Calculations on monoclinic indium tantalate [C2/m, no. 12] with r²SCAN yield a calculated band gap of 4.13 eV.